Computed values

According to ωB97M-V//ωB97X-D3(BJ), the product complex of the gas-phase ligand exchange Ru(CH2CHCH2)2(cod) + SiH2Cl2 → Ru(CH2CHCH2)(cod)Cl + SiH2ClCH2CHCH2 (singlet; cod: 1,5-cyclooctadiene) (remark: not checked against measurements) has an enthalpy minus the summed enthalpies of the isolated reactants, all at 298 K of 3.7 kJ/mol.

At the r2SCAN+rVV10 level, the etch step HBr(g) → Br (on 1 Al) + H (on 1 O), with the surface's O-Al and O-Al parted (HBr splitting its H-Br bond, starting over Al and O) on amorphous Al$_{2}$O$_{3}$ surface with 7.2 fluorine atoms per square nanometer (1.11 nm² slab model) (remark: not checked against measurements; one patch of a glass that a learned potential made; other bonds change too; the surface is metastable, as it has a lower form) shows an energy of the same dissociation relative to the separated reactants, product in its lowest-energy structure found even if bonded otherwise than in the equation of -1.55 eV.

According to PBE0-D3(BJ)//ωB97X-D3(BJ), the gas-phase protolysis GaH2(CH3) + H2 → GaH3 + CH4 has a ΔH of reaction at 298 K of -25.3 kJ/mol.

At the RPBE on r2SCAN geometries level, titanium in place of an zirconium atom in amorphous Ru$_{50}$Zr$_{50}$ (average over sites) (remark: not checked against measurements; a learned potential made the glass; only 1 site gave a value) shows an E$_{sub}$ (vs. bulk Ti and bulk Zr) of 0.25 eV.

According to rev-vdW-DF2, the reaction HCOOH* → HCO* + OH* on Ir(111) precovered with 2.5 Me-amd per nm² (1.61 nm² cell, Me-amd: N,N'-dimethylacetamidinate) (remark: this method missed its lab check on clean surfaces' barriers) has an activation energy from the adsorbed reactant of 0.41 eV and an E$_{a}$ of the reverse step, with the products adsorbed apart as the reference of 0.21 eV.

According to optB88-vdW//rev-vdW-DF2, Hhfac adsorbed on Rh(100) (Hhfac: hexafluoroacetylacetone (enol)) (remark: the same calculation in rev-vdW-DF2 missed its lab check on binding energies) has a harmonic ΔG$_{ads}$ at 200 °C, 10 Pa of -0.99 eV, a harmonic ΔG$_{ads}$ at 300 °C, 10 Pa of -0.68 eV and a harmonic ΔG$_{ads}$ at 400 °C, 10 Pa of -0.37 eV.

According to RPBE on r2SCAN geometries, a Pd atom occupying an Al lattice site in OsAl (Pm-3m, no. 221) (remark: not checked against measurements) has a solution energy of Pd relative to bulk Pd and bulk Al of 2.04 eV.

According to rev-vdW-DF2, the band of the bend of OH bonded to two Zn (mixed with the bend of OH bonded to Ga; the higher in wavenumber of 2 such; one mode per cell) at the reacting site before the step O-SiH3* + H2O → O-SiH2(OH)* + H2 (earlier: SiH3(NiPr2) binds at O-H and loses NiPr2 as HNiPr2) on amorphous InGaZnO$_{4}$ surface carrying 6.9 × 10¹⁴ OH/cm² (A$_{cell}$ = 1.2 nm²) (remark: not checked against measurements; one small patch, and a learned potential made the glass) has a surface-normal component of the infrared intensity per cell of 2.2 km/mol.

According to PBEsol on r2SCAN geometries, an added B atom in a-TiN (largest interstitial voids as initial sites, relaxed, arithmetic mean over sites) (remark: not checked against measurements; a learned potential made the glass; an estimate, as the glass settled further at some sites) has a formation energy in the B-rich limit (bulk B reference) of 0.38 eV.

According to r2SCAN on r2SCAN+rVV10 geometries, intact adsorbed CpH on clean Ru(0001) surface (adsorbed at a surface density of 0.99 × 10¹⁴ per cm²) has a work function with the adsorbate present of 4.09 eV.

At the r2SCAN-D4/SMD//B3LYP-D4 level, the Si–O bond-breaking reaction of the SiO$_{2}$ model cluster Si(OSiH$_{3}$)$_{2}$(OH)-OSiH$_{3}$ with HF and H$_{3}$PO$_{4}$ in water (3 more waters included explicitly, 1 mol dm⁻³ etchant with its components already associated, proceeds associatively) (remark: this method missed its lab check) shows a free energy of intermediate 1 (adduct) at 25 °C with respect to the separated reactants of 30.0 kJ/mol.

At the DFT-r2SCAN level, interstitial N near the interface of amorphous HfO2 on amorphous InGaZn4O7 (0.6 Å into the amorphous HfO2 from interface 2, bonded to 3 O at charge +5, bonded to 1 Hf + 1 In + 1 O + 1 Zn at charge -1, Fermi level at the VBM of amorphous InGaZn4O7, against N2 molecules) (remark: one site in one model; includes a wider rearrangement of the stack; not checked against measurements) shows a formation energy (q = +1) of 2.01 eV and a formation energy (q = 0) of 3.58 eV.

According to DFT-r2SCAN, a Ge vacancy near the SiO$_{2}$/Si$_{0.75}$Ge$_{0.25}$(110) interface (Si$_{0.75}$Ge$_{0.25}$ strained to Si) (distance into Si$_{0.75}$Ge$_{0.25}$ from interface 1: 4.8 Å, first coordination shell of 1 Ge and 3 Si) (remark: one site in one model; one charge is only metastable; the defect moves or rebonds away from this site; its rebonding leaves an atom further out short of a bond; not converged with the cell's size; the same calculation in HSE06 missed its lab check) has an energy of the -2/-3 transition level relative to the valence-band edge of Si$_{0.75}$Ge$_{0.25}$ of 0.81 eV and an energy of the -3/-4 transition level relative to the valence-band edge of Si$_{0.75}$Ge$_{0.25}$ of 0.95 eV.

At the DFT-r2SCAN level, a pair made of a H interstitial and a Ba atom occupying a Hf lattice site in monoclinic HfO$_{2}$ (P2$_{1}$/c, no. 14) (ground-state configuration in each charge state) (remark: not checked against measurements) shows a minimum principal component of the elastic dipole tensor, charge state -1, Fermi level at the valence band maximum (positive for expansion) of 16.8 eV, an intermediate principal component of the defect elastic dipole in charge state -1, Fermi energy at the valence-band maximum, positive for a defect that expands the host of 30.5 eV and a P$_{max}$(q = -1, E$_{F}$ = E$_{VBM}$), largest eigenvalue of the elastic dipole tensor (positive = expansion) of 35.0 eV.

At the ωB97X-D3(BJ) level, the gas-phase ligand exchange Sn(N(CH3)2)4 + Si2H6 → SnH(N(CH3)2)3 + CH3N(CH3)SiH2SiH3 shows a ΔS of reaction at 1 bar and 298 K of 41.7 J/(mol K) and a ZPE correction to ΔH$_{rxn}$ of 0.7 kJ/mol.

At the HSE06 on r2SCAN+rVV10 geometries level, (Sr, Ti)-codoped w-AlN with Sr on 12.5% and Ti on 12.5% of cation sites (zero stress, one Al$_{36}$Sr$_{6}$Ti$_{6}$N$_{48}$ special quasirandom structure (SQS)) (remark: this method missed its lab check) shows a computed electronic band gap (counting any defect levels) of 2.00 eV.

According to r2SCAN+rVV10//rev-vdW-DF2, the surface reaction Ru(C₂H₅)F₄(ads) + H(ads) → RuF₄(ads) + C₂H₆(ads) on Al/Ru-terminated RuAl(110) (remark: the same calculation in rev-vdW-DF2 missed its lab check; the energy of spin polarization is rev-vdW-DF2's; only an estimate, as no saddle converged; the slab's lower magnetic state isn't used) has an activation energy relative to the separately adsorbed reactants of 2.21 eV.

At the HSE06-D3(BJ)//r2SCAN+rVV10 level, the etch step (*N)2(*NH)SiF + HF(g) → (*N)(*NH)SiF2 + *NH (HF breaking the Si-N back bond (to *N)) on β-Si$_{3}$N$_{4}$(0001) with F and NH coverages of 6.0 and 6.0 nm⁻² (1.50 nm² slab model) (remark: r2SCAN+rVV10 missed its lab check on barriers) shows an activation energy from the adsorbed state of 1.20 eV and a transition-state energy relative to the separated reactants of 1.03 eV.

According to DFT-HSE06, N on O's site with added H near the interface of amorphous HfO2 on amorphous In2O3 (5.5 Å into the amorphous In2O3 from interface 1) (remark: one site in one model; the passivant doesn't stay bonded at the defect) has a net spin magnetic moment in charge state +1 of 1 μ_B and a maximum Hirshfeld spin moment on a single atom (N), charge state +1 of 0.83 μ_B.

According to B3LYP-D4/C-PCM with no outer waters, [VO(C$_{5}$H$_{7}$O$_{2}$)(H$_{2}$O)$_{3}$]⁺ in aqueous solution (distorted octahedral, doublet, ligand bound by 2 carbonyl O; ligand, in any protonation state: acetylacetonate) has a shortest bond length from V to the ligand's carbonyl O of 1.949 Å, a longest bond length from V to the ligand's carbonyl O of 1.956 Å, a length of the terminal V–oxo bond of 1.589 Å, a shortest V–OH2 bond length of 2.090 Å and a length of the longest vanadium–water bond of 2.311 Å.

At the ωB97M-V//r2SCAN+rVV10 with a CCSD(T) cluster correction level, the etch step (*Si)2SiF2 + HF(g) + NH3(g) → (*Si)SiF3 + *SiH + NH3(g) (HF breaking the Si-Si back bond, with NH3 as the proton's relay; once the site has reacted with 1 HF) on Si(111), with one H on each top Si atom (1.15 nm² cell) (remark: r2SCAN+rVV10 missed its lab check on barriers) shows an activation energy from the adsorbed state of 0.77 eV.

According to HSE06 on r2SCAN geometries, an O atom (bonded to 4 In; 3.01 Å from the defect) at an O vacancy holding two H (charge 0; as two H on metals; the missing O was bonded to 2 In and 2 Zn; nearest metals Zn at 1.9 Å, In at 2.4 Å, Zn at 2.6 Å, In at 2.8 Å and Zn at 3.0 Å) in In-Zn-O in the amorphous phase (In:Zn at. ratio 1:2) (remark: such values missed their lab check; a learned potential made the glass; the sign means little, as η is near 1) has a ¹⁷O quadrupole coupling constant (C_Q) of -2.20 MHz.

According to HISS, a C vacancy with added 2 H near the interface of SiO2 on the polar faces of 4H-SiC (d = 3.8 Å into 4H-SiC, interface 1: SiO$_{2}$/Si-face 4H-SiC(0001)) (remark: one site in one model; not checked against measurements) has a binding energy (positive if bound) relative to 2 free H atoms (Fermi level at mid-gap of 4H-SiC) of 5.03 eV and a binding energy (positive if bound) relative to 2 free H atoms (Fermi level at the CBM of 4H-SiC) of 4.36 eV.

According to DFT-r2SCAN, an O atom (bonded to 3 In and 1 Zn; 3.32 Å from the defect) at an O vacancy holding one H (charge +1; as H on metal; the missing O was bonded to 3 In; nearest metals In at 2.0 Å, In at 2.1 Å, In at 2.4 Å, Ga at 3.1 Å and Zn at 3.3 Å) in amorphous 2:3:1 indium-gallium-zinc oxide (remark: not checked against measurements; a learned potential made the glass; without the cell's charged background, about 0.2 eV higher per unit of positive charge; with the core hole its sign may differ) has an O 1s binding energy shift in the initial-state approximation, relative to the O mean in the pristine film of 0.18 eV and a ΔE$_{B}$(O 1s, initial state) with respect to the same site in the defect-free cell of 0.12 eV.